DFT results

the gas-phase dissociative ionization e⁻ + OsO2Cl → OsOCl + O⁺ + 2 e⁻ was studied in r2SCAN-D4//ωB97X-D3(BJ) (remark: not checked against measurements; includes a large, rough spin-orbit shift), where its 0 K thermochemical limit for the reaction equals 20.06 eV.
gas-phase negative ion formation via e⁻ + BCl(OH$_2$) → B(OH$_2$) + Cl⁻ was studied in CCSD(T)//ωB97X-D3(BJ) (remark: not checked against measurements), where its 0 K thermochemical limit for the reaction equals 1.64 eV.
the reaction CoBr(CO)(g) + e⁻ → Co(CO)⁺(g) + Br(g) + 2e⁻ was studied in PBE0-D3(BJ)//ωB97X-D3(BJ) (remark: not checked against measurements), where its 0 K thermochemical limit for the reaction equals 10.99 eV.
the polar dissociation of an isolated AlCl2(AsH3) molecule to AlCl2⁻ and AsH3⁺ by electron impact was studied in PBE0-D3(BJ)//ωB97X-D3(BJ) (remark: not checked against measurements), where its 0 K thermochemical limit for the reaction equals 7.96 eV.
the gas-phase ion-pair formation e⁻ + Rh(MeCp)(cod) → Rh(MeCp)⁻ + cod⁺ + e⁻ (cod: 1,5-cyclooctadiene) was studied in PBE0-D3(BJ)//ωB97X-D3(BJ) (remark: not checked against measurements; the double hybrid and the other functionals disagree), where its 0 K thermochemical limit for the reaction equals 11.40 eV.
Within CCSD(T)//ωB97X-D3(BJ), gas-phase negative ion formation via e⁻ + TeHBr → TeBr + H⁻ (remark: not checked against measurements) is found to have a 0 K thermochemical limit for the reaction of 1.83 eV.
the gas-phase ion-pair formation e⁻ + SiMe3I → SiMe2I⁺ + CH3⁻ + e⁻ was studied in CCSD(T)//ωB97X-D3(BJ) (remark: not checked against measurements), where its 0 K thermochemical limit for the reaction equals 10.46 eV.
Within PBE0-D3(BJ)//ωB97X-D3(BJ), the gas-phase dissociative electron attachment e⁻ + GaMe2(dmp) → GaMe(dmp)⁻ + CH3 (dmp: 3-dimethylaminopropyl) (remark: not checked against measurements) is found to have a 0 K thermochemical limit for the reaction of 2.81 eV.
the gas-phase dissociative ionization e⁻ + RhCp(C2Me2)(CO) → Rh(C2Me2)(CO)⁺ + Cp + 2 e⁻ (C2Me2: 2-butyne) was studied in PBE0-D3(BJ)//ωB97X-D3(BJ) (remark: not checked against measurements), where its 0 K thermochemical limit for the reaction equals 10.11 eV.
Within ωB97M-V//ωB97X-D3(BJ), the gas-phase dissociative ionization e⁻ + Fe(C4H6)(CO)2 → Fe(C4H6)(CO) + CO⁺ + 2 e⁻ (ligand: butadiene) (remark: not checked against measurements; a ground state's spin is unsure; spin-contaminated) is found to have a 0 K thermochemical limit for the reaction of 15.28 eV.
the gas-phase dissociative electron attachment e⁻ + 1,3-C4H6 → CH2CHCCH2 + H⁻ (parent molecule: 1,3-butadiene) was studied in r2SCAN-D4//ωB97X-D3(BJ) (remark: not checked against measurements), where its 0 K thermochemical limit for the reaction equals 3.26 eV.
Within B2GP-PLYP-D3(BJ)//ωB97X-D3(BJ), the gas-phase dissociative ionization e⁻ + AlMe(NMe2) → AlMe + NMe2⁺ + 2 e⁻ (remark: not checked against measurements; a ground state's spin is unsure; the ion is taken intact, though it has a lower isomer) is found to have a 0 K thermochemical limit for the reaction of 11.25 eV.
the gas-phase dissociative ionization e⁻ + SnCl4 → SnCl3⁺ + Cl + 2 e⁻ was studied in r2SCAN-D4//ωB97X-D3(BJ) (remark: not checked against measurements), where its 0 K thermochemical limit for the reaction equals 12.24 eV.
dissociative electron attachment to gas-phase BOF yielding BO⁻ + F was studied in ωB97M-V//ωB97X-D3(BJ) (remark: not checked against measurements), where its 0 K thermochemical limit for the reaction equals 4.32 eV.
the dipolar dissociation (DD) of an isolated SiH$_2$(NiPr$_2$) molecule by electron impact to give SiH$_2$⁻ and isomerized NiPr$_2$⁺ was studied in r2SCAN-D4//ωB97X-D3(BJ) (remark: not checked against measurements), where its 0 K thermochemical limit for the reaction equals 6.90 eV.
Within ωB97M-V//ωB97X-D3(BJ), the gas-phase dissociative ionization e⁻ + MoHF4 → MoF4⁺ + H + 2 e⁻ (remark: not checked against measurements) is found to have a 0 K thermochemical limit for the reaction of 11.30 eV.